Calculated properties

| crystal | symmetry | lab value | method | remark | E_f [eV/atom] |
|---|---|---|---|---|---|
| cubic ZnNbCu4 | F-43m | - | DFT-PBEsol | - | 0.09 |
| rhombohedral Sc2SiS | R-3m | - | TPSS | doubtful: it includes the strain energy of another functional's geometry | -1.34 |
| monoclinic GaAl3As2PSb | Pm | - | DFT (r2SCAN) | - | -0.47 |
| orthorhombic Cd4HgS4Te | Imm2 | - | DFT (r2SCAN) | - | -0.63 |
| trigonal LiPd2Cu9 | P-3m1 | - | r2SCAN+rVV10 | - | -0.07 |
| orthorhombic SnPbGe2 | Pmc21 | - | OFR2 | - | 0.16 |
| tetragonal TiNbGa2As2 | P4mm | - | BEEF-vdW | - | -0.41 |
| trigonal Al2BPAs2 | P3m1 | - | DFT-PBEsol | - | -0.08 |
| ZnTi5 | P-6m2 | - | hybrid DFT (HSE06) | doubtful: it includes the strain energy of another functional's geometry | 0.01 |
| monoclinic Ba3In2P4 | C2/c | - | r2SCAN+D4 | - | -1.02 |
| Ga2B5As2Sb5 | R3m | - | DFT (r2SCAN) | - | 0.29 |
| orthorhombic Lu2Pd2Si | Immm | - | rev-vdW-DF2 | doubtful: it includes the strain energy of another functional's geometry | -0.85 |
| tetragonal CoPtNi2 | P4/mmm | - | hybrid DFT (HSE06) | doubtful: it relaxed to a cell whose proportions differ from the given one's by over 8% | -0.35 |
| monoclinic Mg4SnZnO6 | C2/m | - | hybrid DFT (HSE06) | - | -2.07 |
| orthorhombic ZrNbN2 | Pmmn | - | DFT-PBEsol | - | -1.55 |
| orthorhombic La2Ir2Ag | Immm | - | DFT (r2SCAN) | - | -0.60 |
| tetragonal NbVSi | P4/nmm | - | MACE-MPA-0 (machine-learned potential) | - | -0.59 |
| trigonal Nb2W3Ta4 | P-3m1 | - | AM05 | doubtful: it includes the strain energy of another functional's geometry | -0.04 |
| cubic WPt3 | Pm-3m | - | hybrid DFT (HSE06) | - | -0.02 |
| SrPd2Al | P63/mmc | - | DFT (r2SCAN) | - | -0.78 |
| tetragonal Mg3Sc2Fe | P4/mmm | - | DFT (LDA) | - | -0.15 |
| monoclinic scandia | C2/m | Sc2O3 (Ia-3): formation enthalpy = -455.4 kcal/mol (298 K) | MACE-MPA-0+D3(BJ) (machine-learned potential) | - | -3.71 |
| Mo3Ge2Sn | P3m1 | - | DFT-PBEsol | - | 0.61 |
| tetragonal NaCuS | P4/nmm | - | hybrid DFT (HSE06) | - | -0.77 |
| rhombohedral InGa3PSb3 | R3m | - | DFT-PBEsol | - | -0.12 |
| tetragonal Ti3Rh5 | P4/mmm | - | optB86b-vdW | doubtful: it includes the strain energy of another functional's geometry | -0.63 |
| tetragonal MgBeGe2P4 | I-4 | - | hybrid DFT (HSE06) | doubtful: it includes the strain energy of another functional's geometry | -0.32 |
| orthorhombic Ta3PtB4 | Pmmm | - | DFT (r2SCAN) | - | -0.73 |
| Sc5Nb2O12 | C2/m | - | r2SCAN+D3(BJ) | - | -3.48 |
| InS3 | P1 | - | DFT (LDA) | - | -0.40 |
| Cd5STe4 | I-4 | - | SCAN | doubtful: it includes the strain energy of another functional's geometry | -0.54 |
| rhombohedral TaS2H | R3m | - | rVV10 | - | -0.94 |